rev-vdW-DF2 predicts that an ordered monolayer of the phosphonic acid C8H19O3P (R-PO(OH)2 → RPO3H* + H*, R = octyl, H* on a surface anion) on rutile SnO$_2$, clean (110) surface (3.11 molecules/nm², 2 per cell) (remark: sensitive to the slab's thickness; a proton has passed between the heads, so the equation gives their average form) has a N$_{gauche}$ in the tails of 0 per cell, a mean molecule–substrate bond count of 1.5 per molecule and a mean bonding distance between oxygen in the molecule and tin in the surface of 2.10 Å.

r²SCAN gives the recoil ejection of TiF from the surface of fluorinated anatase TiO2(001), with 4.7 terminal F per nm² (TiF with 4 Ti-O bonds to the surface given a translational kick straight out along the normal, its Ti starting 1.45 Å under the highest atom, in a 1.28 nm² cell at 0 K) a pre-kick mean Ti-O bond length to the surface of 1.94 Å, an initial Ti-F bond length within the group of 1.76 Å, a net Bader charge on the group before the kick of 1.70 e, a Bader effective charge of the struck titanium atom before momentum transfer of 2.27 e and a mean Bader charge ⟨q_O⟩ of its bonding partners before the recoil of -1.14 e.

DD-PBE0 on HSE06 geometries predicts that a defect pair of Hf-site Sc and Hf-site Lu in monoclinic HfO$_2$ (charge -1, spin 1/2, about C1 symmetry, nucleus: O with 3 Hf at 2.04 to 2.19 Å, 2.71 Å from the atom with the most spin) (remark: this charge is never the stable one) has an isotropic ¹⁷O hyperfine constant A$_{iso}$ of -10.6 MHz, a ¹⁷O anisotropic hfi parameter (A∥ − a)/2 of -9.31 MHz and a net spin within the atom's Voronoi cell of 0.053 electrons.

PBEsol on HSE06 geometries gives a defect pair of O-site F and Zr-site Al in ordered Hf$_{0.5}$Zr$_{0.5}$O$_2$ (Pc, No. 7) (polar orthorhombic phase, Hf and Zr in alternate (001) planes, charge -1, spin 1/2, on the O site with 1 Hf and 2 Zr at a mean 2.11 Å, about C1 symmetry, nucleus: Zr with 6 O at 2.08 to 2.44 Å and 1 F at 2.47 Å, with the most spin) (remark: hardly checked against measurements for such a metal; much of the isotropic part may be the PAW potential's error; the isotropic part is numerically unsure by about 3 MHz; the orbital term is left out, and may be large; the isotropic part lacks core polarization) a ⁹¹Zr isotropic hyperfine coupling constant of 33.3 MHz.

harmonic transition-state theory on rev-vdW-DF2 predicts that the reaction Mo(PhEt)2* → Mo(cyclo[C(CHCH3)CHCHCHCHCH])(PhEt)* + H* on Mo(110) (PhEt: ethylbenzene) (remark: this method missed its lab check on barriers; an adsorbate's ring lies on the surface, and has nearly left its metal) has a log10 of the site-normalized backward rate constant in s⁻¹ at unit coverages, 300 °C of -21.1.

r²SCAN predicts that interstitial Ge in amorphous Ta$_{50}$N$_{32}$O$_{18}$ (starting positions at the largest voids, after relaxation, mean over sites) (remark: this method missed its lab check; a learned potential made the glass; single hops understate the barrier to diffusion) has a lowest single-hop migration barrier of 2.12 eV and a solution energy at the saddle point of the lowest-barrier hop, relative to bulk Ge of 2.86 eV.

ωB97X-D3(BJ) predicts that the transition state of the gas-phase protolysis SiHCl3 + HBr → SiHBrCl2 + HCl (singlet path) has a breaking Si–Cl bond length of 2.35 Å, a Mayer bond order of the breaking Si–Cl bond of 0.66, a breaking H–Br bond length of 1.89 Å, a Mayer bond order of the breaking H–Br bond of 0.28, a forming Si–Br bond length of 2.52 Å and a Mayer bond order of the developing silicon–bromine bond of 0.72.

r2SCAN+rVV10 predicts that tetragonal (P4mm) BaTiO$_3$(001) sandwiched between short-circuited Cr(001) electrodes (16 cation planes thick, ending in TiO2 below and BaO above, bcc Cr strained to fit the film, abrupt single-domain model) (remark: not checked against measurements) has an algebraically smaller principal strain of the electrode made commensurate with the film (compression negative) of -0.6 % and a maximum principal strain of the electrode matched to the film (tensile positive) of -0.6 %.

HSE06 predicts that a defect pair of Ge-site As and Ge-site As in rutile GeO$_2$ (charge +1, spin 1/2, about C2v symmetry, nucleus: O with 3 Ge at 1.87 to 1.90 Å, 4.34 Å from the atom with the most spin, mean of 2 alike) (remark: this charge is never the stable one) has an isotropic ¹⁷O hyperfine constant A$_{iso}$ of -18.3 MHz, a ¹⁷O anisotropic hfi parameter (A∥ − a)/2 of -1.34 MHz, a ¹⁷O quadrupole coupling constant of 8.04 MHz, an electric field gradient asymmetry parameter of 0.07, a net spin within the atom's Voronoi cell of 0.009 electrons and a s contribution to the site's PAW-sphere spin magnetisation of 0.002 electrons.

r2SCAN+rVV10 gives the band of the bend of NH bonded to Al and Hf (mixed with the antisymmetric Al-N stretch of NH bonded to three Al; the lower in wavenumber of 2 such; one mode per cell) at the reacting site after the step N-H* + Hf(NEtMe)4 → N-Hf(NEtMe)3* + HNEtMe on AlN(10$\bar{1}$0) fully covered with Al–NH$_2$ and N–H groups (one adsorbate per top-layer Al or N) (supercell cross-section 0.9 nm²) (remark: not checked against measurements; noisy force constants; the product may have lower forms) an IR intensity per cell with the field normal to the surface of 4.9 km/mol.

optB86b-vdW on r2SCAN geometries predicts that vacancy-mediated migration of Ge in hexagonal V$_2$AlC (P6$_3$/mmc, No. 194) (substitutional on the Al site, paired with V_Al) (remark: not checked against measurements; activation energies built on it missed their lab check) has a migration energy in the (001) plane of 0.80 eV and an E$_{saddle}$,max (solute hops) − E$_{min}$ (solute–vacancy pair) of 0.57 eV.

DD-r2SCAN gives Ga-site As in beta-Ga$_2$O$_3$ (gallium site having 6 oxygen neighbours, mean distance 2.00 Å, excess of spin-up over spin-down worth 1 μB at charge +1 and 0 μB at charge 0, charge +1 relaxed to a metastable form) (remark: one charge is never the lowest (negative U)) a generalized coordinate change ΔQ, charge states +1/0 of 3.02 amu^½ Å and a maximum atomic displacement between charge states +1 and 0 of 0.27 Å.

r2SCAN-D4//ωB97X-D3(BJ) gives the gas-phase protolysis Rh(EtCp)(cod) + HCOOH → Rh(HCOO)(cod) + EtCpH (EtCpH: 1-ethylcyclopentadiene, cod: 1,5-cyclooctadiene) (remark: the same calculation in ωB97M-V missed its lab check on activation energies; part of the path wasn't followed, so the barrier may be higher) an activation enthalpy at 298 K relative to the separated reactants on the singlet surface of 71.9 kJ/mol.

PBEsol gives the band of the antisymmetric deformation of CH3 bonded to C (2 modes per cell) at the reacting site after the step Pt(MeCp)Me3 → Pt(MeCp)Me2* + Me* on Ru(0001) surface with a (2×2) overlayer of O in hcp hollows at 0.25 ML coverage (supercell cross-section 1.0 nm²) (remark: not checked against measurements; the product may have lower forms) an IR intensity per cell with the field normal to the surface of 12 km/mol.

r²SCAN predicts that an unsupported Ø 1.23 nm nanowire with [001] axial orientation, made of orthorhombic TiSi$_2$ (Cmcm, No. 63) (Ti$_{10}$Si$_{20}$ per period, 30 atoms in total) has a broken-bond fraction of the ideal bulk-truncated structure (bulk bonds ≤ 3.1 Å) of 18 % and an undercoordinated atom fraction (as cut, before relaxation) of 67 %.

PBEsol predicts that P diffusing interstitially in sinoite (Si$_2$N$_2$O) (path: the lowest for long-range travel along one line, charge +1) (remark: not checked against measurements) has an E$_{mig}$ of 0.83 eV, a pressure derivative of the migration barrier, dE_m/dP of 0.7 Å³, a slope of migration energy vs. tensile biaxial strain in the (001) plane of -5 meV/% and a change in migration barrier per unit tensile strain, uniaxial stress along [100] of 24 meV/%.

RPBE on r2SCAN geometries gives an extra Nb atom in amorphous Ru80P20 (relaxed from the largest voids, mean over sites) (remark: not checked against measurements; a learned potential made the glass; other atoms move most in some hops) a solution energy at the saddle point of the lowest-barrier hop, relative to bulk Nb of 1.04 eV.

LAK on r2SCAN geometries gives a Zn atom (bonded to 4 O; 3.46 Å from the defect) at an O vacancy with one H 2.1 Å away (charge -1; as H on metal; the missing O was bonded to 2 In and 2 Zn; the metals nearest to the vacant site are Zn at 1.7 Å, In at 2.0 Å, Zn at 2.3 Å, In at 2.6 Å and Zn at 2.6 Å) in amorphous In-Zn oxide (In:Zn = 1:3) (remark: such values missed their lab check; a learned potential made the glass; it may ionize in a larger cell; metals trap two of the electrons, and in HSE06 such forms are almost never as stable as charge +1) a ⁶⁷Zn quadrupole coupling constant (C_Q) of 20.6 MHz.

LAK on r2SCAN geometries predicts that an O atom (bonded to 2 Ga and 1 Zn; 2.64 Å from the defect) at an O vacancy (charge +2; the missing O was bonded to 2 Ga and 1 Zn; nearest metals Zn at 2.4 Å, Ga at 2.5 Å, Ga at 2.8 Å, Ga at 2.9 Å and Zn at 3.3 Å) in amorphous ternary oxide containing gallium and zinc in a mole ratio of 2 to 1 (remark: such values missed their lab check; a learned potential made the glass; the sign means little, as η is near 1) has an oxygen-17 quadrupolar coupling C_Q of 4.38 MHz.

CCSD(T)//ωB97X-D3(BJ) gives the gas-phase ion-pair formation e⁻ + SiCpF3 → SiCpF2⁺ (rearranged) + F⁻ + e⁻ (remark: not checked against measurements) an E$_{th}$ (thermochemical, 0 K) of 10.39 eV.

r2SCAN+rVV10 gives a single Pt adatom on V(110) (remark: this method missed its lab check on barriers; the slab's magnetism may be an artefact) a hopping barrier along the easiest diffusion direction of 0.484 eV.

HISS predicts that regular Si-Si bond + H, near the SiO$_2$/Si$_{0.75}$Ge$_{0.25}$(001) interface (Si$_{0.75}$Ge$_{0.25}$ strained to Si) (at a depth of 1.5 Å in the Si$_{0.75}$Ge$_{0.25}$ from interface 1) (remark: one site in one model; shallow levels aren't counted; the passivant doesn't stay bonded at the defect; the defect moves or rebonds away from this site) has an energetically favoured charge state with E$_F$ at the top of the Si$_{0.75}$Ge$_{0.25}$ valence band of 1 e and a lowest-energy charge state with the Fermi level at the Si$_{0.75}$Ge$_{0.25}$ CBM of -1 e.

optB88-vdW//rev-vdW-DF2 gives the reaction HCOOH* → HCOO* + H* on Ir(211) precovered with 1.6 (Cp) per nm² (1.82 nm² cell) (remark: the same calculation in rev-vdW-DF2 missed its lab check on clean surfaces' barriers; any barrier to entering the layer is left out) an E$_{TS}$ − E(gas-phase reactant) of -0.94 eV.

HSE06 ΔSCF predicts that a Si atom (bonded to 1 N at 1.74 Å and 3 Si at 2.34 to 2.51 Å; bonded to the added N; 1.1 Å into the Si from the interface) at an O vacancy with added NH (charge 0; 0.2 Å into the amorphous Si4O5N2 from the interface) in a stack of Si$_4$O$_5$N$_2$ film on the Si(001) substrate (remark: atoms' shifts narrowly missed their lab check; one small model of the interface; the frozen core made Si's shifts 12% too large in test molecules) has a defect-induced shift in the Si 2p binding energy of the same atom of -0.42 eV.